CsPrGaPS2 (Cmcm)
functional: HSE06
remark: 4f levels left out
calculated energy band gap: 2.1 eV

ordered W0.125Mo0.875O3 (#146)
functional: r2SCAN+U
calculated energy band gap: 2.7 eV

NaCr(SeO3)2 (11-22) (#143)
functional: r2SCAN+U
surface energy γ: 0.6 J m-2

Ti5V2O13 (#2)
functional: r2SCANh
E_form: -3.2 eV/atom

BaSn7S8 (#8), temperature: 600, bands: hse06, carriers: holes, doping: 19
functional: strained cells' stresses (r2SCAN)
longitudinal elastic modulus (AMSET input): 50 GPa

wurtzite CdSe (P63mc)
functional: a photodiode's simulation (drift-diffusion, with HSE06's gap and carriers and r2SCAN+rVV10's spectrum)
remark: for evenly absorbed light, since the calculation absorbs none
PD bandwidth: 7.34 GHz
J_sat: 2080.7 A/cm²

HBr (Pnma), (121) surface
functional: r2SCAN+D4
surface energy γ: 0.1 J m-2

3R-copper aluminum oxide (01-12)
functional: r2SCAN
ionization potential: 4.8 eV

boron oxide-II, temperature: 300
functional: Boltzmann equation in r2SCAN
directionally averaged lattice contribution to the thermal conductivity at room temperature (DFT, r2SCAN): 109.8 W m-1 K-1
κ_lat along the lowest-conductivity axis (T = 300 K, BTE, r²SCAN): 98.38 W m-1 K-1
ratio of κ_L in the most conductive direction to that in the least conductive at room temperature (Boltzmann transport, r²SCAN): 1.20
average frequency-normalised phonon linewidth at room temperature (Boltzmann transport, r2SCAN): 0.35 %
relative coherence contribution to the lattice thermal conductivity at room temperature (BTE, r2SCAN): 0.27 %
lab value: B2O3 (amorphous): thermal conductivity 0.58 W/(m K) (300 K)

ZnAlBO4 (Pnma)
functional: PBEsol
net spin moment: 0.0 Bohr magnetons per atom

MnOs3B8 (#194)
functional: PBEsol
E_form: -0.3 eV/atom

Ta16B15 (#44)
functional: r2SCAN
incompressibility: 289 GPa

BaCeAsP (#216)
functional: r2SCAN+rVV10
volumetric mass density: 5.36 g/cm^3
E_hull (compound itself excluded from the hull): 58 meV per atom
atomisation energy per atom: 4.76 eV/atom

PaMgCSb (P4/nmm)
functional: HSE06
calculated energy band gap: 0.8 eV

ordered Mg0.75Cd0.25Sb2 (#21)
functional: r2SCAN+rVV10
atomisation energy per atom: 2.61 eV/atom

Li3Hg (#221)
functional: r2SCAN, for the best-conducting or the mean polarisation
ħω_p of the lowest plasmon (most conductive polarisation or polarisation average): 4.50 eV